Calculated properties

amorphous InGaZnO4 of low density (4.75 g/cm³), O atom (bonded to 2 Ga and 1 Zn; 1.81 Å from the defect) at interstitial H (charge +1; as a hydroxyl; nearest metals Zn at 2.4 Å, Ga at 2.5 Å, Ga at 2.6 Å, In at 2.8 Å and In at 3.0 Å) / LAK on r2SCAN geometries (remark: such values missed their lab check; a learned potential made the glass; includes a lasting rearrangement of the glass) / ¹⁷O QCC (C_Q): 4.30 MHz